Calculated properties

r2SCAN+rVV10 gives Sr2SiTe2S2 (P21/m) an electron density of states mass of 0.54 m_e, an effective density of conduction states at 300 K of 9.9e+18 per cm³, a distance to the next conduction band of 0.43 eV, a hole mass of 0.56 m_e, a hole density of states mass of 0.61 m_e and an effective density of valence states at 300 K of 1.2e+19 per cm³. DFT-r2SCAN gives Ba2OsO5(OH) (Cm) an electron density of states mass of 2.6 m_e, an effective density of conduction states at 300 K of 1e+20 per cm³, a distance to the next conduction band of its spin of 0.32 eV, a hole mass of 7.1 m_e, a hole density of states mass of 7.7 m_e and an effective density of valence states at 300 K of 5.4e+20 per cm³. r2SCAN+rVV10 gives Na3Ce2PuTe6 (C2/m, No. 12) an electron density of states mass of 7.4 m_e, an effective density of conduction states at 300 K of 5e+20 per cm³, a distance to the next conduction band of its spin of 0.00 eV, a distance to the conduction bottom of the other spin of 0.72 eV, a hole mass of 48 m_e and a hole density of states mass of 15 m_e. DFT-r2SCAN predicts that CaTi(BO3)2 (R-3) has an electron density of states mass of 14 m_e, an effective density of conduction states at 300 K of 1.3e+21 per cm³, a distance to the next conduction band of 0.01 eV, a hole mass of 2.1 m_e, a hole density of states mass of 4.7 m_e and an effective density of valence states at 300 K of 2.6e+20 per cm³.